DFT results

MgZnSeTe (Cc, no. 9) was studied in DFT (PBEsol), where its highest zone-centre vibration of the computed cell equals 284.6 cm⁻¹, its energy of mixing from Zn2SeTe and Mg2SeTe in the I-42d structure equals 11.30 meV/atom and its hole mass (harmonic mean over directions) equals 0.341 m_e. Au₃NbSe₂Te₂ (Cmm2, no. 35) was studied in r2SCAN meta-GGA, where its density equals 7.764 g/cm³, its mean distance to the nearest neighbour equals 2.584 Å, its lattice constant a equals 8.546 Å, its lattice constant b equals 8.916 Å, its lattice constant c equals 6.158 Å and its mean distance from the Au site to its 4 nearest neighbours equals 2.658 Å. Within CAM-B3LYP+SOC, KAg₂PSe₄ (I4̄2m, no. 121) is found to have a volume of 27.4 Å³ per atom. Pt₄Pd₃Si (I4/mmm, no. 139) was studied in r²SCAN+D3(BJ)-ATM+SOC, where its density of states within about 0.2 eV of the Fermi level equals 0.899 states/eV per atom. Within r2SCAN meta-GGA, MoCuAl₄ (I4/mmm, no. 139) is found to have a resistivity times mean free path, ρλ (along c) of 18.35 10⁻¹⁶ Ω m². Sc2CuAgSn2S6 (Cm) was studied in r2SCAN meta-GGA, where its calculated band gap equals 1.03 eV. Within HSE06 hybrid DFT, CuSnSb₂ (Cmmm, no. 65) is found to have an energy of formation of 0.14 eV per atom. Within PET-OMAD-S (machine-learned potential), SnSi₃ (P3̄m1, no. 164) is found to have a volume of 23.2 Å³ per atom. Mg4Mn3RuAl4 (Immm) was studied in MACE-MPA-0 (machine-learned potential), where its bulk modulus equals 67 GPa. Within r2SCAN meta-GGA, FrRbAg₂Te₂ (P3̄m1, no. 164) (at 1.5 GPa) is found to have a calculated band gap of 0.95 eV. delafossite ScCuO₂ (R3̄m, no. 166) was studied in r2SCAN meta-GGA, where its lowest optical phonon at the zone centre (negative if imaginary) equals 133.3 cm⁻¹, its mean lattice thermal conductivity at 300 K equals 25.59 W/(m K), its lattice thermal conductivity across the c axis at 300 K equals 21.82 W/(m K), its lattice thermal conductivity along the c axis at 300 K equals 33.13 W/(m K) and its mean lattice thermal conductivity at 300 K with a single isotope of each element equals 26.23 W/(m K). Within r2SCAN meta-GGA, zinc metavanadate (ZnV₂O₆) (Amm2, no. 38) (at 8 GPa) is found to have a lattice constant a of 5.049 Å, a lattice constant b of 5.347 Å, a lattice constant c of 8.925 Å, a density of 3.628 g/cm³, a mean distance to the nearest neighbour of 1.728 Å and a shortest distance from V to its first shell of neighbours of 1.573 Å. As measured, ZnV2O6 (C2) at ambient pressure has a density of 4350 kg/m³. Within PBEsol on HSE06 bands + spin-orbit coupling, Al₄P₃Sb (Amm2, no. 38) (-1% uniaxial strain along [100]) is found to have an electron mobility at 300 K (mean over directions) of 609.1 cm²/(V s), an electron mobility at 300 K (along the stress) of 487.3 cm²/(V s), an electron mobility at 300 K (across the stress, on average) of 670.0 cm²/(V s), a hole mobility at 300 K (mean over directions) of 300.1 cm²/(V s), a hole mobility at 300 K (along the stress) of 649.5 cm²/(V s) and a hole mobility at 300 K (across the stress, on average) of 125.5 cm²/(V s). Within PET-OMat-S+D3(BJ) (machine-learned potential), HgZn3S3Se (R3m) is found to have an elastic constant C44 of 21.60 GPa, a Poisson's ratio (Hill average) of 0.331, a longitudinal speed of sound in a polycrystal of 4.295 km/s, a transverse speed of sound in a polycrystal of 2.161 km/s and an elastic Debye temperature of 258.6 K. Rb₇LiO₄ (P4̄3m, no. 215) was studied in MGGAC, where its mean electron mass equals 0.43 electron masses. CsLiMgO₂ (C2/m, no. 12) was studied in evGW0@r²SCAN, where its calculated band gap equals 5.76 eV. Within DFT (PBEsol), KLiHgTe₂ (I4̄m2, no. 119) is found to have a lowest optical phonon at the zone centre (negative if imaginary) of 48.31 cm⁻¹. Within DFT (PBEsol), La₃Tl₃S₃TeSe₂ (Cm, no. 8) (+5.4% shear strain between [100] and [010]) is found to have a lowest optical phonon at the zone centre (negative if imaginary) of 31.50 cm⁻¹, a mean electronic relative permittivity of 8.114 and a long-wavelength refractive index (mean over directions) of 2.848. Within DFT (PBEsol), RbSnAs (P3m1, no. 156) is found to have a mean electron mass of 0.15 electron masses. powellite (calcium molybdenum oxide) (+0.5% biaxial strain in the (110) plane) was studied in MACE-MPA-0 (machine-learned potential), where its energy relative to the unstrained cell equals 0.247 meV/atom and its mean in-plane stress, positive in tension equals 0.572 GPa. Within WC, Te (R-3) (at 1.5 GPa) is found to have a lowest optical phonon at the zone centre (negative if imaginary) of 62.26 cm⁻¹. CoPt₄Ni (P4/mmm, no. 123) (+2.25% uniaxial strain along [100]) was studied in MACE-MPA-0 (machine-learned potential) (remark: without LO-TO splitting), where its top optical phonon equals 226 cm⁻¹. ZrTiTe₄ (P2/m, no. 10) was studied in DFT-LDA, where its lowest optical phonon at the zone centre (negative if imaginary) equals 82.04 cm⁻¹. Within DFT (PBEsol), LaIrPoO₆ (P312, no. 149) is found to have a lowest optical phonon at the zone centre (negative if imaginary) of 69.90 cm⁻¹. Ba₃SrGa₄Si₄ (P6̄m2, no. 187) was studied in HSE06 hybrid DFT, where its calculated band gap equals 0.00 eV. Ba₄BiTe₂Br (I4/mmm, no. 139) was studied in AM05, where its volume equals 42.4 Å³ per atom. Within HSE12s, diindium selenide (In₂Se) (P3̄m1, no. 164) (on the lattice of In2Te) is found to have a density of states within about 0.2 eV of the Fermi level of 0.179 states/eV per atom and a mean Fermi velocity of 5.887 10⁵ m/s. Within SevenNet-l3i5 (machine-learned potential), L10 CoPt (P4/mmm, no. 123) (+2% uniaxial strain along [001]) (remark: without LO-TO splitting) is found to have a top optical phonon of 215 cm⁻¹. Sr₂CdO₃ (I4/mmm, no. 139) (at 16 GPa) was studied in HSE06 hybrid DFT, where its calculated band gap equals 3.35 eV. wurtzite gallium(III) arsenide was studied in DFT (PBEsol), where its lowest optical phonon at the zone centre (negative if imaginary) equals 56.84 cm⁻¹, its mean lattice thermal conductivity at 300 K equals 32.77 W/(m K), its lattice thermal conductivity across the c axis at 300 K equals 32.28 W/(m K) and its mean lattice thermal conductivity at 300 K with a single isotope of each element equals 33.35 W/(m K). In experiments on GaAs (F-43m), the thermal conductivity is 0.46 W/(cm K) (300 K). In experiments on GaAs (zincblende, F-43m), the thermal conductivity is 0.44 W/(cm K) (300 K). PbZn₄Te₂Se₃ (Cm, no. 8) was studied in PET-OMAD-S (machine-learned potential), where its volume equals 26.8 Å³ per atom. Pd8SiGe3 (I4mm) was studied in DFT (PBEsol), where its bulk modulus equals 176 GPa.